Relaxed structures from a DFT study of an O vacancy holding one H in amorphous SnO2

They can include metastable forms and reference structures, such as a clean host or a free molecule. Learned potentials proposed many of the starting structures, and made any amorphous part.

A periodic cell (104 O and 52 Sn atoms), relaxed in r2SCAN:
156
Lattice="12.7129 0 0 0 12.7129 0 0 0 12.7129" pbc="T T T"
O 3.093 5.028 0.07
O 11.108 11.953 0.126
O 11.118 7.035 0.205
O 11.149 2.271 0.391
O 3.371 8.316 0.386
O 8.68 8.479 0.487
Sn 9.909 0.767 0.595
Sn 0.977 5.284 0.597
O 0.356 8.659 0.735
Sn 12.379 10.607 0.841
O 8.412 11.66 0.778
O 3.753 11.171 0.893
O 8.07 1.598 1.04
Sn 3.585 3.186 0.954
O 5.92 9.706 1.034
O 1.517 3.402 1.132
Sn 7.715 3.537 1.304
O 5.622 3.216 1.502
O 6.455 6.675 1.461
Sn 2.234 12.32 1.557
O 0.584 0.612 1.684
Sn 12.568 2.469 1.717
Sn 10.144 8.075 1.792
O 9.324 6.159 1.899
Sn 1.972 8.591 1.891
O 12.178 4.576 2.046
O 1.758 6.46 2.125
O 1.241 10.593 2.144
O 3.266 1.514 2.243
O 10.977 9.941 2.244
O 9.503 3.493 2.456
Sn 7.844 12.463 2.508
O 9.896 0.368 2.639
Sn 4.841 10.652 2.556
O 5.912 12.322 2.594
O 3.713 4.6 2.693
O 7.191 4.557 3.01
Sn 7.644 6.605 3.052
O 8.543 8.451 3.144
O 3.579 9.071 3.061
Sn 10.596 5.186 3.198
O 11.338 7.111 3.251
O 3.274 11.85 3.361
O 11.94 2.154 3.539
Sn 5.374 3.913 3.504
O 1.153 8.468 3.746
O 8.63 11.011 3.838
O 7.807 1.139 3.918
Sn 2.3 5.492 3.912
Sn 9.593 2.227 3.977
Sn 10.681 11.018 4.014
Sn 3.708 0.872 4.158
O 12.384 11.93 4.217
O 5.724 10.138 4.292
O 5.223 2.158 4.4
O 6.483 7.55 4.435
O 9.014 5.99 4.472
Sn 7.566 9.422 4.645
O 10.596 3.929 4.831
O 0.604 5.814 4.854
Sn 12.443 7.616 4.891
Sn 12.606 0.993 5.034
O 2.775 3.849 4.956
O 3.454 6.908 4.978
Sn 2.698 8.838 4.953
O 11.305 9.302 5.079
O 1.974 1.267 5.228
O 10.516 1.158 5.325
O 5.658 4.788 5.289
O 8.011 2.905 5.477
Sn 6.729 1.242 5.635
O 5.059 12.708 5.647
O 3.146 10.49 5.818
Sn 5.348 6.728 5.91
O 8.815 8.592 5.998
O 10.137 11.295 6.106
Sn 5.047 10.721 6.215
O 12.638 2.748 6.274
O 1.147 8.479 6.274
Sn 9.066 6.628 6.363
O 11.178 6.791 6.381
O 7.052 10.609 6.388
Sn 1.904 3.044 6.518
O 5.188 8.597 6.69
O 8.078 0.27 6.794
Sn 10.94 3.754 6.808
Sn 7.21 4.189 6.755
O 7.146 6.222 6.754
Sn 10.398 9.498 6.904
O 12.204 0.21 7.042
Sn 10.111 0.368 7.07
O 9.24 4.779 7.147
O 6.061 2.406 7.164
O 1.783 4.616 7.644
O 4.505 5.902 7.598
O 9.939 2.285 7.807
O 2.009 1.848 8.137
Sn 7.83 11.355 8.14
Sn 2.581 6.252 8.202
O 3.052 8.25 8.218
O 11.827 8.932 8.155
Sn 1.187 9.142 8.238
O 9.497 7.372 8.313
O 4.575 10.726 8.257
O 11.786 4.744 8.393
Sn 11.533 6.814 8.421
O 9.252 9.964 8.454
O 1.515 11.128 8.508
O 0.803 7.071 8.624
Sn 0.481 0.535 8.723
O 6.862 4.267 8.742
Sn 4.996 8.723 8.774
O 9.588 12.535 8.936
O 6.624 12.663 9.003
O 6.362 7.232 9.118
O 6.796 9.762 9.051
Sn 6.113 2.21 9.168
Sn 5.427 5.428 9.514
O 4.464 1.02 9.618
O 11.839 1.886 9.594
O 4.601 3.499 9.722
Sn 8.157 8.367 9.693
Sn 9.641 1.938 9.846
O 12.2 11.806 9.936
Sn 5.031 11.856 9.877
O 3.464 5.951 9.957
O 7.734 2.2 10.24
Sn 2.928 2.253 10.234
Sn 12.317 3.745 10.196
O 1.704 0.546 10.314
O 11.404 6.785 10.397
O 1.066 9.177 10.351
O 1.515 3.623 10.488
O 10.253 3.84 10.518
Sn 1.445 11.202 10.586
O 4.279 8.467 10.728
O 3.454 11.042 10.833
O 8.697 6.712 10.924
O 8.852 10.285 10.912
Sn 10.514 11.401 10.894
O 9.687 0.573 11.312
O 6.892 8.528 11.421
O 5.573 5.937 11.534
O 5.962 11.093 11.5
Sn 12.534 8.018 11.58
Sn 10.21 5.561 11.749
Sn 3.548 6.72 11.798
O 11.491 9.748 11.774
O 1.373 6.714 11.892
O 12.151 4.706 11.997
O 3.534 2.007 12.115
Sn 4.471 9.861 12.213
Sn 7.271 6.787 12.411
Sn 7.611 10.099 12.535
O 1.208 11.454 12.506
O 8.315 4.81 12.583

A periodic cell (1 H, 103 O and 52 Sn atoms, charge +1), relaxed in r2SCAN:
156
Lattice="12.7129 0 0 0 12.7129 0 0 0 12.7129" pbc="T T T"
O 3.108 5.011 0.134
O 11.13 11.918 0.063
O 11.108 7.026 0.195
O 3.37 8.293 0.375
O 11.127 2.241 0.479
O 8.659 8.452 0.483
Sn 9.927 0.697 0.593
Sn 0.955 5.25 0.605
O 0.357 8.628 0.719
Sn 12.395 10.588 0.805
O 8.416 11.645 0.754
O 1.462 3.318 0.948
O 3.765 11.152 0.875
Sn 3.529 3.125 0.952
O 5.923 9.678 1.009
O 8.1 1.56 1.09
Sn 7.75 3.504 1.296
O 5.592 3.242 1.48
O 6.456 6.595 1.479
O 0.529 0.503 1.574
Sn 2.235 12.28 1.56
Sn 12.605 2.388 1.753
Sn 10.148 8.076 1.783
O 9.344 6.136 1.894
Sn 1.976 8.584 1.87
O 12.21 4.576 2.025
O 1.779 6.434 2.117
O 1.239 10.557 2.138
O 3.22 1.459 2.223
O 10.985 9.943 2.205
O 9.545 3.453 2.49
Sn 4.863 10.636 2.536
Sn 7.875 12.437 2.515
O 9.955 0.22 2.639
O 5.948 12.297 2.59
O 3.55 4.363 2.86
O 7.232 4.487 3.032
O 3.583 9.055 3.04
Sn 7.667 6.577 3.054
O 8.554 8.421 3.133
Sn 10.642 5.181 3.171
O 11.358 7.102 3.255
O 3.303 11.806 3.34
Sn 5.395 3.866 3.448
O 12.567 2.435 3.679
O 1.165 8.396 3.724
O 8.631 10.984 3.82
O 7.803 1.129 3.938
Sn 2.273 5.546 3.907
Sn 10.704 11.156 3.904
Sn 9.396 2.394 4.146
Sn 3.657 0.824 4.196
O 12.414 12.031 4.208
O 5.724 10.095 4.282
O 5.184 2.136 4.395
O 6.497 7.517 4.431
O 9.02 5.967 4.471
Sn 7.583 9.414 4.623
O 10.623 3.956 4.831
O 0.636 5.805 4.947
O 3.448 6.919 4.946
Sn 12.429 7.635 4.902
Sn 2.691 8.86 4.917
O 11.326 9.351 5.024
Sn 0.088 1.069 5.061
O 2.076 1.192 5.303
O 10.612 1.325 5.258
O 5.477 4.75 5.265
O 2.803 4.039 5.406
O 7.918 2.956 5.475
Sn 6.662 1.215 5.638
H 3.759 4.169 5.619
O 5.053 12.672 5.653
O 3.155 10.476 5.829
Sn 5.323 6.722 5.887
O 8.84 8.611 5.99
O 10.179 11.387 6.017
O 1.145 8.493 6.243
Sn 5.062 10.685 6.208
Sn 9.05 6.65 6.348
O 0.003 2.925 6.405
O 11.164 6.756 6.373
O 7.069 10.623 6.357
O 8.092 0.31 6.744
O 7.119 6.182 6.701
O 5.197 8.571 6.687
Sn 10.941 3.802 6.82
Sn 7.203 4.188 6.842
Sn 10.44 9.592 6.826
O 12.24 0.324 7.015
Sn 10.134 0.44 6.978
Sn 1.697 3.654 7.126
O 6.067 2.419 7.179
O 9.228 4.798 7.155
O 4.484 5.819 7.574
O 9.935 2.326 7.781
O 11.83 8.92 8.096
Sn 7.862 11.364 8.097
O 2.002 1.996 8.211
Sn 2.541 6.151 8.219
O 3.048 8.152 8.204
Sn 1.208 9.104 8.209
O 4.581 10.68 8.25
O 9.45 7.357 8.324
O 11.893 4.759 8.376
Sn 11.487 6.848 8.417
O 9.329 10.035 8.401
O 1.525 11.09 8.482
O 0.776 7.022 8.567
Sn 0.467 0.559 8.729
O 6.877 4.257 8.81
Sn 4.986 8.69 8.769
O 6.615 12.642 8.946
O 9.611 12.601 8.865
O 6.835 9.723 8.986
O 6.342 7.195 9.1
Sn 6.095 2.178 9.186
Sn 5.416 5.413 9.535
O 4.458 0.997 9.618
O 11.825 1.88 9.614
O 4.574 3.485 9.684
Sn 8.148 8.345 9.694
Sn 9.622 1.897 9.82
Sn 5.035 11.831 9.852
O 12.203 11.792 9.892
O 3.449 5.917 9.967
Sn 2.912 2.246 10.227
O 7.719 2.156 10.247
Sn 12.271 3.735 10.236
O 1.707 0.526 10.287
O 1.511 3.713 10.274
O 1.067 9.125 10.315
O 11.393 6.764 10.389
O 10.219 3.836 10.483
Sn 1.448 11.16 10.545
O 4.268 8.437 10.718
O 3.459 11.019 10.803
O 8.672 6.686 10.93
O 8.856 10.241 10.875
Sn 10.521 11.365 10.852
O 9.687 0.541 11.298
O 6.877 8.51 11.407
O 5.558 5.923 11.547
O 5.969 11.066 11.467
Sn 12.538 7.989 11.568
Sn 10.185 5.553 11.749
O 11.501 9.717 11.732
Sn 3.536 6.689 11.815
O 1.365 6.663 11.891
O 12.112 4.688 12.007
O 3.537 1.992 12.082
Sn 4.466 9.844 12.192
Sn 7.255 6.784 12.423
Sn 7.609 10.087 12.513
O 1.246 11.366 12.471
O 8.316 4.782 12.586

A periodic cell (1 H, 103 O and 52 Sn atoms, charge +1), relaxed in HSE06:
156
Lattice="12.7129 0 0 0 12.7129 0 0 0 12.7129" pbc="T T T"
O 11.118 11.899 0.075
O 3.111 5.021 0.156
O 11.086 7.034 0.189
O 3.36 8.297 0.363
O 11.13 2.22 0.533
O 8.651 8.461 0.498
Sn 9.928 0.687 0.598
Sn 0.952 5.255 0.625
O 0.366 8.622 0.712
O 8.382 11.653 0.741
Sn 12.398 10.57 0.785
O 3.769 11.156 0.864
Sn 3.531 3.13 0.958
O 1.468 3.341 0.983
O 5.912 9.687 0.978
O 8.122 1.574 1.109
Sn 7.755 3.505 1.317
O 5.584 3.253 1.494
O 6.481 6.608 1.484
O 0.576 0.526 1.554
Sn 2.244 12.269 1.551
Sn 12.622 2.386 1.767
Sn 10.137 8.072 1.788
O 9.351 6.14 1.916
Sn 1.975 8.583 1.865
O 12.203 4.583 2.03
O 1.782 6.437 2.127
O 1.24 10.556 2.108
O 3.241 1.464 2.216
O 10.997 9.924 2.198
O 9.529 3.466 2.531
Sn 4.874 10.632 2.522
Sn 7.897 12.422 2.527
O 9.956 0.154 2.616
O 5.98 12.268 2.594
O 3.55 4.372 2.887
O 7.21 4.495 3.029
O 3.571 9.072 3.026
Sn 7.673 6.573 3.064
O 8.553 8.409 3.14
Sn 10.645 5.186 3.181
O 11.348 7.102 3.271
O 3.324 11.816 3.313
Sn 5.386 3.864 3.461
O 12.541 2.417 3.682
O 1.166 8.408 3.718
O 8.642 10.96 3.82
Sn 2.286 5.566 3.917
Sn 10.709 11.15 3.887
O 7.832 1.121 3.954
Sn 3.662 0.823 4.18
Sn 9.382 2.432 4.188
O 12.396 12.05 4.201
O 5.734 10.076 4.267
O 5.188 2.128 4.393
O 6.51 7.505 4.447
O 9.016 5.967 4.479
Sn 7.587 9.403 4.621
O 10.624 3.979 4.853
O 0.653 5.837 4.939
O 3.463 6.937 4.931
Sn 12.432 7.646 4.902
Sn 2.689 8.861 4.902
O 11.333 9.355 5.02
Sn 0.085 1.068 5.062
O 2.072 1.181 5.259
O 10.603 1.344 5.262
O 5.467 4.752 5.271
O 2.788 4.068 5.435
O 7.894 2.967 5.478
Sn 6.665 1.207 5.635
H 3.743 4.181 5.635
O 5.068 12.66 5.632
O 3.181 10.463 5.802
Sn 5.325 6.717 5.895
O 8.853 8.609 5.984
O 10.211 11.403 5.997
O 1.153 8.502 6.232
Sn 5.073 10.672 6.193
Sn 9.049 6.652 6.347
O 0.006 2.961 6.414
O 11.154 6.768 6.382
O 7.065 10.604 6.351
O 8.09 0.291 6.729
O 7.12 6.172 6.698
O 5.187 8.557 6.694
Sn 10.941 3.812 6.837
Sn 10.441 9.611 6.808
Sn 7.204 4.189 6.856
Sn 10.126 0.443 6.97
O 12.24 0.36 7.023
Sn 1.69 3.674 7.148
O 6.093 2.405 7.185
O 9.223 4.801 7.15
O 4.471 5.827 7.583
O 9.948 2.332 7.778
O 11.822 8.914 8.067
Sn 7.855 11.351 8.085
O 1.994 2.009 8.207
Sn 2.539 6.154 8.239
O 3.042 8.144 8.226
Sn 1.199 9.085 8.205
O 4.608 10.664 8.243
O 9.433 7.365 8.336
O 11.866 4.774 8.395
Sn 11.476 6.864 8.418
O 9.349 10.084 8.369
O 0.767 7.019 8.537
O 1.504 11.051 8.482
Sn 0.442 0.587 8.744
O 6.848 4.258 8.807
Sn 4.986 8.682 8.768
O 6.608 12.613 8.935
O 9.614 12.639 8.855
O 6.861 9.682 8.959
O 6.322 7.18 9.109
Sn 6.088 2.179 9.182
Sn 5.398 5.408 9.543
O 4.474 0.996 9.64
O 11.823 1.901 9.62
O 4.566 3.477 9.671
Sn 8.125 8.304 9.697
Sn 9.625 1.885 9.812
Sn 5.026 11.825 9.839
O 12.196 11.809 9.901
O 3.442 5.913 9.983
O 7.723 2.147 10.205
Sn 2.907 2.242 10.218
Sn 12.259 3.751 10.242
O 1.718 0.512 10.252
O 1.489 3.687 10.262
O 1.043 9.112 10.309
O 11.395 6.769 10.387
O 10.22 3.827 10.506
Sn 1.438 11.146 10.527
O 4.283 8.434 10.721
O 3.451 11.011 10.786
O 8.672 6.671 10.947
O 8.873 10.238 10.873
Sn 10.527 11.363 10.868
O 9.714 0.547 11.302
O 6.903 8.497 11.404
O 5.961 11.038 11.431
O 5.556 5.931 11.547
Sn 12.534 7.981 11.573
O 11.514 9.715 11.729
Sn 10.187 5.552 11.755
Sn 3.536 6.686 11.827
O 1.359 6.655 11.911
O 12.111 4.698 12.009
O 3.517 2.032 12.072
Sn 4.457 9.848 12.179
Sn 7.259 6.782 12.431
O 1.234 11.362 12.448
Sn 7.612 10.085 12.498
O 8.328 4.784 12.62

A periodic cell (1 H, 103 O and 52 Sn atoms, charge +1), relaxed in r2SCAN:
156
Lattice="12.7129 0 0 0 12.7129 0 0 0 12.7129" pbc="T T T"
O 11.13 11.906 0.028
O 11.113 7.007 0.204
O 3.346 8.29 0.349
O 11.115 2.245 0.511
O 8.671 8.452 0.468
Sn 9.942 0.679 0.6
Sn 0.885 5.294 0.662
O 0.355 8.624 0.7
Sn 12.396 10.582 0.767
O 8.426 11.631 0.758
O 3.76 11.174 0.886
Sn 3.534 3.172 0.953
O 1.46 3.38 1.015
O 5.911 9.69 1.018
O 8.116 1.53 1.115
Sn 7.71 3.469 1.306
O 0.527 0.519 1.508
O 5.597 3.19 1.481
O 6.425 6.619 1.48
Sn 2.227 12.3 1.563
Sn 12.609 2.396 1.763
Sn 10.135 8.086 1.788
O 9.326 6.139 1.882
Sn 1.972 8.601 1.864
O 12.156 4.583 2.025
O 1.778 6.444 2.11
O 1.229 10.575 2.117
O 10.996 9.952 2.189
O 3.182 1.526 2.267
O 9.52 3.455 2.504
Sn 4.855 10.666 2.546
Sn 7.882 12.429 2.515
O 9.984 0.188 2.641
O 5.951 12.314 2.587
O 3.664 4.541 2.676
O 7.2 4.487 3.01
Sn 7.647 6.565 3.047
O 3.577 9.088 3.029
O 8.547 8.411 3.123
Sn 10.606 5.198 3.182
O 11.337 7.115 3.245
O 3.276 11.875 3.365
Sn 5.354 3.888 3.481
O 12.67 2.43 3.687
O 1.166 8.427 3.71
O 8.642 10.975 3.811
Sn 2.285 5.503 3.905
Sn 10.726 11.173 3.884
O 7.827 1.103 3.957
Sn 3.64 0.897 4.222
Sn 9.38 2.41 4.163
O 12.448 12.057 4.212
O 5.73 10.108 4.272
O 5.217 2.132 4.385
O 6.508 7.532 4.43
O 9.004 5.958 4.473
Sn 7.59 9.412 4.615
O 10.655 3.948 4.819
O 0.619 5.833 4.904
O 3.469 6.909 4.934
Sn 12.436 7.642 4.882
Sn 2.701 8.834 4.917
O 2.837 3.95 5.045
O 11.352 9.372 5.002
Sn 0.038 1.085 5.098
O 10.607 1.329 5.262
O 5.691 4.787 5.252
O 2.088 1.349 5.461
O 7.95 2.925 5.521
Sn 6.672 1.202 5.643
O 5.037 12.683 5.665
O 3.156 10.468 5.807
Sn 5.342 6.715 5.882
O 8.87 8.635 5.982
O 10.206 11.412 5.99
O 1.147 8.477 6.228
Sn 5.059 10.683 6.191
O 7.068 10.633 6.337
O 12.706 2.87 6.419
Sn 9.056 6.669 6.353
O 11.158 6.775 6.373
Sn 1.928 3.335 6.677
O 5.208 8.574 6.663
O 8.102 0.306 6.769
Sn 10.96 3.817 6.811
Sn 7.168 4.229 6.791
O 7.143 6.248 6.759
Sn 10.479 9.617 6.806
O 12.243 0.302 7.049
Sn 10.134 0.443 6.993
O 9.235 4.801 7.13
O 6.046 2.408 7.158
O 4.55 5.802 7.564
O 9.991 2.33 7.807
Sn 2.517 6 8.061
O 3.059 8.053 8.146
O 11.85 8.925 8.092
Sn 7.87 11.331 8.078
Sn 1.246 9.029 8.209
O 4.587 10.65 8.241
O 1.982 2.062 8.282
O 9.446 7.38 8.344
O 11.869 4.776 8.384
Sn 11.487 6.874 8.415
O 9.393 10.097 8.384
O 1.557 11.012 8.481
O 0.781 6.971 8.554
Sn 4.963 8.646 8.731
Sn 0.447 0.603 8.766
O 6.857 4.242 8.775
O 9.651 12.633 8.895
O 6.849 9.691 8.957
O 6.657 12.609 8.957
O 6.328 7.183 9.134
Sn 6.128 2.172 9.15
Sn 5.384 5.394 9.506
O 4.514 0.946 9.592
O 11.879 1.944 9.677
O 4.582 3.44 9.696
Sn 8.118 8.307 9.712
Sn 9.611 1.902 9.833
Sn 5.08 11.776 9.841
O 3.385 5.865 9.901
O 12.22 11.815 9.892
Sn 2.996 2.146 10.201
Sn 12.191 3.828 10.196
O 1.737 0.506 10.276
O 7.711 2.155 10.26
O 1.081 9.078 10.32
O 1.536 3.718 10.372
O 11.379 6.72 10.389
O 10.164 3.851 10.497
Sn 1.462 11.118 10.517
O 4.238 8.441 10.692
O 3.48 11.026 10.81
Sn 10.507 11.369 10.808
O 8.64 6.665 10.947
O 8.841 10.234 10.86
H 1.934 4.382 10.975
O 9.691 0.554 11.307
O 6.851 8.5 11.424
O 5.508 5.911 11.525
O 5.982 11.048 11.477
Sn 12.514 7.98 11.551
Sn 3.49 6.712 11.737
O 11.49 9.711 11.691
Sn 10.141 5.549 11.792
O 1.314 6.631 11.865
O 12.101 4.664 12.006
O 3.473 1.989 12.103
Sn 4.463 9.841 12.201
Sn 7.202 6.757 12.418
O 1.254 11.345 12.44
Sn 7.613 10.075 12.519
O 8.28 4.76 12.6
O 3.016 4.959 12.651

A periodic cell (1 H, 103 O and 52 Sn atoms, charge +1), relaxed in HSE06:
156
Lattice="12.7129 0 0 0 12.7129 0 0 0 12.7129" pbc="T T T"
O 3.046 4.984 0.011
O 11.121 11.89 0.039
O 11.087 7.025 0.194
O 3.341 8.29 0.343
O 11.126 2.223 0.546
O 8.657 8.458 0.484
Sn 9.945 0.674 0.601
Sn 0.896 5.295 0.692
O 0.37 8.611 0.693
Sn 12.404 10.564 0.744
O 8.401 11.636 0.74
O 3.768 11.165 0.864
Sn 3.537 3.163 0.966
O 1.466 3.391 1.04
O 5.904 9.688 0.976
O 8.135 1.543 1.124
Sn 7.717 3.469 1.323
O 0.581 0.533 1.499
O 5.595 3.204 1.492
O 6.449 6.628 1.482
Sn 2.245 12.277 1.553
Sn 12.627 2.383 1.766
Sn 10.126 8.081 1.792
O 9.333 6.142 1.9
Sn 1.972 8.585 1.865
O 12.155 4.593 2.028
O 1.785 6.428 2.15
O 1.237 10.564 2.079
O 3.212 1.504 2.24
O 11.008 9.929 2.177
O 9.504 3.463 2.535
Sn 4.87 10.644 2.523
Sn 7.906 12.412 2.519
O 9.979 0.145 2.619
O 5.989 12.267 2.575
O 3.646 4.48 2.754
O 7.183 4.496 3.008
O 3.571 9.079 3.017
Sn 7.652 6.561 3.055
O 8.544 8.398 3.128
Sn 10.608 5.196 3.188
O 11.328 7.109 3.262
O 3.32 11.855 3.319
Sn 5.364 3.862 3.496
O 12.551 2.402 3.677
O 1.16 8.44 3.709
O 8.657 10.95 3.807
Sn 2.291 5.483 3.948
Sn 10.73 11.16 3.867
O 7.855 1.087 3.965
Sn 3.635 0.866 4.204
Sn 9.392 2.416 4.184
O 12.418 12.067 4.197
O 5.74 10.079 4.253
O 5.212 2.106 4.38
O 6.517 7.514 4.442
O 9 5.964 4.477
Sn 7.595 9.399 4.608
O 10.635 3.974 4.838
O 0.632 5.86 4.928
O 3.475 6.907 4.937
Sn 12.435 7.649 4.883
Sn 2.699 8.822 4.9
O 11.353 9.368 4.999
Sn 0.068 1.077 5.086
O 2.739 3.941 5.143
O 10.611 1.355 5.29
O 5.67 4.772 5.269
O 2.068 1.21 5.357
O 7.935 2.925 5.504
Sn 6.68 1.184 5.633
O 5.064 12.656 5.64
O 3.18 10.44 5.785
Sn 5.343 6.707 5.889
O 8.875 8.627 5.976
O 10.241 11.424 5.971
O 1.159 8.476 6.226
Sn 5.067 10.664 6.171
O 7.063 10.602 6.327
O 12.706 2.921 6.426
Sn 9.05 6.666 6.35
O 11.142 6.792 6.386
O 5.194 8.555 6.675
O 8.107 0.276 6.755
Sn 1.823 3.585 6.831
Sn 10.94 3.809 6.821
Sn 7.168 4.22 6.782
O 7.14 6.231 6.751
Sn 10.472 9.63 6.785
Sn 10.137 0.437 6.993
O 12.252 0.348 7.055
O 9.223 4.802 7.126
O 6.084 2.385 7.156
O 4.52 5.824 7.582
O 9.989 2.332 7.811
Sn 2.53 6.085 8.124
O 11.835 8.922 8.063
Sn 7.854 11.313 8.059
O 3.052 8.084 8.189
Sn 1.221 9.037 8.202
O 4.627 10.642 8.233
O 1.969 2.14 8.271
O 9.413 10.156 8.347
O 11.846 4.789 8.392
Sn 11.471 6.89 8.415
O 9.429 7.389 8.355
O 0.767 6.988 8.542
O 1.545 10.986 8.476
Sn 4.978 8.653 8.737
Sn 0.43 0.66 8.768
O 6.827 4.245 8.754
O 6.883 9.649 8.931
O 6.655 12.582 8.947
O 9.673 12.669 8.897
Sn 6.124 2.181 9.138
O 6.313 7.17 9.136
Sn 5.378 5.393 9.511
O 4.53 0.962 9.607
O 11.879 1.978 9.684
O 4.577 3.447 9.669
Sn 8.104 8.265 9.716
Sn 9.611 1.895 9.828
Sn 5.067 11.786 9.828
O 3.383 5.863 9.939
O 12.225 11.851 9.899
O 1.763 0.512 10.215
Sn 2.995 2.168 10.178
O 7.713 2.152 10.221
Sn 12.166 3.856 10.208
O 1.057 9.078 10.311
O 1.506 3.731 10.374
O 11.386 6.726 10.386
O 10.156 3.85 10.518
Sn 1.45 11.12 10.495
O 4.263 8.431 10.7
O 3.472 11.018 10.782
Sn 10.52 11.378 10.818
H 1.898 4.421 10.935
O 8.87 10.231 10.857
O 8.645 6.65 10.965
O 9.716 0.564 11.312
O 6.885 8.487 11.413
O 5.975 11.019 11.434
O 5.52 5.919 11.523
Sn 12.521 7.972 11.554
O 11.514 9.714 11.685
Sn 10.142 5.549 11.808
Sn 3.512 6.703 11.774
O 1.317 6.614 11.89
O 12.092 4.684 12.013
O 3.465 2.051 12.073
Sn 4.455 9.844 12.18
Sn 7.215 6.763 12.429
O 1.244 11.351 12.412
Sn 7.62 10.076 12.496
O 8.295 4.764 12.634

A periodic cell (1 H, 103 O and 52 Sn atoms, charge +1), relaxed in r2SCAN:
156
Lattice="12.7129 0 0 0 12.7129 0 0 0 12.7129" pbc="T T T"
O 3.136 4.976 0.122
O 11.101 11.947 0.101
O 11.13 7.011 0.18
O 3.418 8.281 0.349
O 11.111 2.253 0.367
Sn 0.99 5.217 0.516
O 8.686 8.468 0.467
Sn 9.866 0.747 0.566
O 0.375 8.65 0.701
Sn 12.356 10.588 0.819
O 8.395 11.681 0.762
Sn 3.546 3.057 0.857
O 3.728 11.076 0.883
O 8.028 1.628 1.041
O 1.494 3.292 0.952
O 5.949 9.696 1.021
Sn 7.742 3.568 1.316
O 5.468 3.371 1.524
O 6.475 6.641 1.465
Sn 2.228 12.264 1.545
O 0.575 0.558 1.657
Sn 12.559 2.417 1.663
Sn 10.155 8.061 1.765
Sn 2.015 8.649 1.814
O 9.358 6.137 1.886
O 1.83 6.501 1.918
O 12.256 4.555 2.014
O 3.283 1.432 2.157
O 10.979 9.933 2.229
O 1.207 10.551 2.18
O 9.529 3.509 2.448
Sn 4.872 10.63 2.529
Sn 7.843 12.448 2.517
O 9.895 0.36 2.612
O 5.901 12.332 2.591
O 7.178 4.531 3.019
Sn 7.684 6.584 3.047
O 3.599 9.066 3.042
O 8.566 8.433 3.126
O 3.373 4.351 3.236
Sn 10.664 5.179 3.176
O 11.376 7.119 3.22
O 3.285 11.807 3.336
O 11.925 2.133 3.486
Sn 5.32 3.961 3.501
O 1.306 8.199 3.714
Sn 2.218 5.872 3.768
O 8.644 10.996 3.818
O 7.847 1.127 3.913
Sn 9.634 2.226 3.953
Sn 10.698 11.031 3.993
Sn 3.787 0.826 4.09
O 12.4 11.944 4.212
O 5.254 2.161 4.33
O 5.753 10.127 4.274
O 6.513 7.528 4.427
O 9.061 5.968 4.45
Sn 7.594 9.401 4.633
O 0.552 5.752 4.743
O 10.667 3.926 4.808
Sn 12.442 7.617 4.89
Sn 12.653 1.022 5
O 2.012 1.355 5.047
O 3.486 6.954 4.984
Sn 2.743 8.887 4.953
O 11.342 9.312 5.055
O 10.566 1.198 5.328
O 5.628 4.779 5.296
O 8.052 2.911 5.447
Sn 6.765 1.253 5.61
O 5.103 12.71 5.61
O 3.182 10.539 5.806
Sn 5.393 6.716 5.917
O 8.86 8.57 5.971
H 3.734 3.061 6.128
O 10.157 11.293 6.081
O 0.08 2.755 6.221
O 1.153 8.517 6.22
Sn 5.094 10.727 6.203
Sn 9.114 6.604 6.342
O 11.224 6.761 6.358
O 7.093 10.596 6.372
Sn 2.097 2.938 6.59
O 7.195 6.189 6.73
O 5.208 8.594 6.662
O 8.104 0.271 6.781
Sn 11.043 3.728 6.774
Sn 7.286 4.166 6.768
Sn 10.422 9.499 6.888
O 12.23 0.224 7.036
Sn 10.137 0.366 7.048
O 6.116 2.405 7.143
O 1.799 4.82 7.091
O 9.321 4.755 7.126
O 4.538 5.899 7.598
O 10.012 2.28 7.795
O 11.849 8.902 8.126
Sn 7.858 11.35 8.131
O 1.935 1.839 8.234
Sn 2.587 6.205 8.161
O 3.06 8.214 8.162
Sn 1.204 9.113 8.224
O 4.589 10.708 8.233
O 9.524 7.347 8.29
O 11.871 4.71 8.371
Sn 11.552 6.783 8.403
O 9.271 9.947 8.44
O 1.524 11.097 8.507
O 0.821 7.042 8.597
O 6.891 4.253 8.742
Sn 5.002 8.702 8.745
Sn 0.44 0.479 8.762
O 9.61 12.523 8.913
O 6.807 9.749 9.028
O 6.641 12.649 8.992
Sn 6.115 2.184 9.144
O 6.38 7.217 9.094
O 4.447 0.983 9.515
Sn 5.441 5.405 9.489
O 11.827 1.836 9.655
O 4.597 3.469 9.669
Sn 8.159 8.349 9.668
Sn 9.641 1.924 9.829
O 3.453 5.887 9.928
O 12.198 11.738 9.93
Sn 5.041 11.839 9.853
Sn 2.912 2.196 10.177
O 7.735 2.185 10.219
Sn 12.318 3.709 10.184
O 1.679 0.495 10.347
O 1.078 9.139 10.341
O 1.543 3.647 10.38
O 11.415 6.759 10.377
O 10.248 3.842 10.478
Sn 1.467 11.156 10.586
O 4.27 8.43 10.681
O 3.475 11.013 10.817
O 8.692 6.712 10.908
O 8.845 10.268 10.889
Sn 10.506 11.378 10.881
O 9.649 0.544 11.29
O 6.874 8.522 11.416
O 5.566 5.922 11.512
O 5.974 11.087 11.485
Sn 12.543 7.993 11.561
Sn 10.206 5.552 11.712
O 1.392 6.663 11.837
Sn 3.548 6.671 11.769
O 11.479 9.718 11.765
O 3.592 1.91 12.017
O 12.144 4.67 11.968
Sn 4.509 9.818 12.172
Sn 7.263 6.784 12.399
Sn 7.624 10.094 12.517
O 1.222 11.382 12.515
O 8.305 4.814 12.566
